First-principles data

According to ωB97X-D3(BJ), the reaction MoCl$_5$(g) + Si$_2$Cl$_6$(g) → Mo(SiCl$_3$)Cl$_4$(g) + SiCl$_4$(g) (remark: an atom bridges the metal and another atom in the product) has a r_Mo–Si (new bond in product 1) of 2.50 Å, a Mo–Si Mayer bond order in the first product (new bond) of 0.90 and a Hirshfeld partial charge on the Mo atom of the first product of 0.51 e.